DFT results

When a vacuum-separated Hf0.5Zr0.5O2 (100) slab containing 6 cation layers and constructed from the monoclinic structure (space group P21/c) (alternating planes of hafnium and zirconium, subjected to a biaxial strain of +3%, pristine surfaces) is calculated with HSE06 on r2SCAN+rVV10 geometries (remark: not checked against measurements), the surface energy σ (mean of both faces, relative to the equally strained crystal) is 1.6 J/m², the ΔE vs. unstrained bulk m-phase (P21/c) is 560.6 meV per cation, the total energy of the uncleaved crystal at matching strain relative to that of undeformed monoclinic bulk (space group P21/c) is 76.6 meV per cation and the absolute vacuum-level difference between the two surfaces is 0.00 eV.

We ran r2SCAN on r2SCAN+rVV10 geometries on a freestanding GaN thin film with (11-20) orientation and 5 cation layers derived from the wurtzite structure (P63mc) (pristine surface) (remark: not checked against measurements) and found that its surface energy σ (mean of both faces) is 2.0 J/m², its E − E_bulk(wurtzite, P63mc) is 704.0 meV per cation and its absolute vacuum-level difference between the two surfaces is 0.00 eV.

We ran PBEsol on r2SCAN+rVV10 geometries on a free-standing (0001) film of 10 cation layers cut from α (corundum, R-3c) Ga2O3 (indexed on a 5.0 × 5.0 × 13.4 Å cell, bare) (remark: not checked against measurements) and found that its surface energy σ (mean of both faces) is 1.1 J/m², its energy relative to the bulk β (C2/m) phase is 174.0 meV per cation, its energy of the crystal that it was cut from relative to the bulk β (C2/m) phase is 24.7 meV per cation and its absolute vacuum-level difference between the two surfaces is 0.00 eV.

We ran one-shot HSE06 on r2SCAN+rVV10 orbitals and geometries on a substrate-free ultrathin film of anatase-type TiO2 (parent space group I41/amd, (112) orientation, 6 cation layers) (1 HF adsorbed on each surface per 29 Å² cell) (remark: not checked against measurements) and found that its surface energy σ (mean of both faces, relative to the crystal and free HF at 0 K) is 0.1 J/m² and its total-energy change on adsorption per HF added to the pristine slab (negative if stabilizing) is -1.430 eV.

We ran PBEsol on r2SCAN+rVV10 geometries on a T-phase (P42/nmc) HfO2 (101) film with 10 layers of metal ions and vacuum on both sides (3.6 x 3.6 x 5.2 Å reference cell for hkl, uncovered surfaces) (remark: not checked against measurements) and found that its surface energy σ (mean of both faces) is 1.2 J/m², its energy difference E − Em (m: bulk monoclinic P21/c phase) is 307.9 meV per cation, its total energy of the corresponding bulk phase relative to the bulk m-phase (P21/c) is 134.8 meV per cation and its absolute vacuum-level difference between the two surfaces is 0.00 eV.

When a free-standing (-111) film of 5 cation layers cut from monoclinic (P21/c) ZrO2 (with 1 HF taken up on each face per 44 Å² cell) is calculated with LDA on r2SCAN+rVV10 geometries (remark: not checked against measurements), the surface energy σ (mean of both faces, relative to the crystal and free HF at 0 K) is 0.5 J/m², the energy with respect to the bulk monoclinic (P21/c) phase and isolated HF at 0 K is 144.5 meV per cation and the total-energy change on adsorption per HF added to the pristine slab (negative if stabilizing) is -2.138 eV.

We ran LDA on rescaled PBEsol geometries on the (5 -1 1) surface of cubic NiAl in Pm-3m, #221 (unreconstructed, vicinal to Al-ended (100), third lowest-energy edge termination in PBEsol at midway chemical potentials, whose least coordinated atom is Al with 4 neighbours, with 1 more Al atom per period than the crystal and its terraces would have) (remark: not checked against measurements) and found that its surface energy σ (chemical potentials midway between the pure elements' limits) is 2.6 J/m².

When a substrate-free film of 8 cation planes cut parallel to (100) from a halite-type ZnO crystal (Fm-3m) (pristine surface) is calculated with r2SCAN+rVV10 (remark: not checked against measurements), the surface energy σ (mean of both faces) is 1.1 J/m², the E − E_bulk(wurtzite, P63mc) is 301.3 meV per cation, the energy of the crystal that it was cut from relative to the bulk wurtzite (P63mc) phase is 148.0 meV per cation and the absolute vacuum-level difference between the two surfaces is 0.00 eV.

When a substrate-free film of 10 cation planes cut parallel to (110) from a halite-type MgO crystal (Fm-3m) (2×2 cell, with 1 × (O replaced by 2 F) on each face per 50 Å² cell) is calculated with r2SCAN on r2SCAN+rVV10 geometries (remark: not checked against measurements), the surface energy σ (mean of both faces, relative to the crystal and free HF and H2O at 0 K) is 1.3 J/m², the energy relative to the bulk rock salt (Fm-3m) phase and free HF and H2O at 0 K is 204.5 meV per cation, the E_sub per substitution of 2 F for one O on the pristine slab, using HF and producing H2O (negative when energetically favoured) is -3.703 eV and the absolute vacuum-level difference between the two surfaces is 0.00 eV.

We ran RPBE on rescaled PBEsol geometries on the (20-23) surface of hexagonal Ru in P63/mmc, #194 (miscut from (10-11), no reconstruction, short first interlayer spacing on the terrace, lowest-energy step-edge termination (PBEsol), minimum coordination number 7 at Ru) (remark: not checked against measurements) and found that its surface energy σ is 2.8 J/m².

We ran optB88-vdW//rev-vdW-DF2 on the (0 1 1) surface of orthorhombic Rh2Si in Pnma, #62 (outer planes as cut: Si2/Si2/Rh2/Rh2 at depths of 0.0/1.0/1.1/2.1 Å, axes: 5.5 × 3.9 × 7.4 Å) (remark: not checked against measurements) and found that its surface energy σ (at mid-range chemical potentials) is 2.2 J/m².

When the (2 1 0) surface of cubic PdAl in P213, #198 (outer planes as cut: Al/Pd/AlPd/AlPd at depths of 0.0/0.1/0.3/1.8 Å) is calculated with RPBE//rev-vdW-DF2 (remark: not checked against measurements), the surface energy σ is 1.9 J/m².

When the (011) surface of HfSi in Pnma (outer planes as cut: Hf2/Si2/Si2/Hf2 at depths of 0.0/0.8/1.5/2.3 Å, axes: 6.9 × 3.8 × 5.2 Å) is calculated with rev-vdW-DF2 (remark: not checked against measurements), the surface energy σ is 2.4 J/m².

We ran optB88-vdW//rev-vdW-DF2 on the (1 1 1) surface of orthorhombic ZrSi2 in Cmcm, #63 (outer planes as cut: Zr/Si/Si2/Si at depths of 0.0/0.1/0.9/1.7 Å, axes: 3.7 × 14.8 × 3.7 Å) (remark: not checked against measurements) and found that its surface energy σ is 1.7 J/m².

We ran optB88-vdW//rev-vdW-DF2 on the (10-12) surface of hexagonal TaSi2 in P6422, #181 (outer planes as cut: TaSi/Si/Si/Si at depths of 0.0/0.4/0.8/0.9 Å) (remark: not checked against measurements) and found that its surface energy σ (at mid-range chemical potentials) is 2.5 J/m².

When the (2 2 -1) surface of WSi2 (C11b structure, unreconstructed, vicinal to (110), lowest-energy edge termination in PBEsol at midway chemical potentials, whose least coordinated atom is Si with 5 neighbours, with 1 more Si atom per period than the crystal and its terraces would have) is calculated with r2SCAN+rVV10 on rescaled PBEsol geometries (remark: not checked against measurements), the surface energy σ (chemical potentials midway between the pure elements' limits) is 2.7 J/m².

When a free-standing SnO2(100) thin film (rutile, P42/mnm, 6 cation layers) (2×1 cell of area 30 Å², 2 O on each side replaced one-for-one with NH) is calculated with r2SCAN on r2SCAN+rVV10 geometries (remark: not checked against measurements), the surface energy σ (mean of both faces, relative to the crystal and free NH3 and H2O at 0 K) is 1.9 J/m², the energy relative to the bulk rutile (P42/mnm) phase and free NH3 and H2O at 0 K is 601.7 meV per cation and the E_sub per O replaced by NH (referenced to the clean slab, NH3 consumed, H2O formed, negative if favored) is 0.427 eV.